We ran HSE06 ΔSCF on r2SCAN+rVV10 geometries on a Xe atom (no bond to the surface) of reacted XeF2 (split into Xe (with no bond to the surface) and 2 × F (on Ti)) on hydroxylated anatase TiO2 (001) facet with 4.7 singly coordinated OH groups per nm² (coverage 0.78 per nm²) (remark: not checked against measurements; the real surface's full reconstruction is left out; other products may be lower) and found that its ΔBE(Xe 3d5/2) vs. gas-phase XeF2 (reference Xe bonded to 2 F) is -4.72 eV.